Simulation summary

In5NP3As (Cm) | MS1 (remark: doubtful: it includes the strain energy of another functional's geometry) | formation energy -0.1 eV per atom